Computed values

Formula  Case  Method  Remark  Result
dissociation of adsorbed CH into adsorbed C and H atoms on the Al/Ir-terminated IrAl(110) surface  -  optB88-vdW//rev-vdW-DF2  not checked against measurements  reaction energy E<sub>rxn</sub>, non-interacting separate adsorbates 0.33 eV
amorphous Al<sub>2</sub>O<sub>3</sub> with 7.2×10¹⁴ OH/cm²  reaction O-H* + Ru(EtCp)2 → O-Ru(EtCp)* + EtCpH (Ru(EtCp)2 = bis(ethylcyclopentadienyl)ruthenium) at a full inhibitor layer of acetylacetone (enol) (bound by Hacac + OH* → C5H7O2* + H2O; 3.6 per nm²), less one molecule per cell,, cell footprint 1.11 nm²  optB88-vdW//r2SCAN+rVV10  not checked against measurements; one patch of a glass that a learned potential made; the slab has a lower form  reaction energy from the separated reactants to the adsorbed products 1.42 eV
surface dissociation step CH<sub>3</sub>NHCH<sub>2</sub>CH<sub>2</sub>* + * → CH<sub>3</sub>NHCH<sub>2</sub>CH* + H* on Ni/Si-terminated NiSi(111)  -  r2SCAN+rVV10//rev-vdW-DF2  not checked against measurements  reaction energy E<sub>rxn</sub>, non-interacting separate adsorbates -0.36 eV
hydrogen-covered Si(001)-(2×1) surface, apart from the reaction site, with one arsenic atom in the nearest equivalent top-layer site that has no bond to the reaction site  reaction Cl* + H* → HCl(g) (recombinative desorption) at the two atoms of one dimer (Si-Cl and Si-H), As without H, 2.36 nm² supercell  rev-vdW-DF2//r2SCAN+rVV10  not checked against measurements  E<sub>rxn</sub> to fully separated products 2.80 eV; ΔE<sub>rxn</sub> (adsorbed products, before desorption) 2.49 eV; desorption energy E<sub>des</sub> (gaseous product) 0.31 eV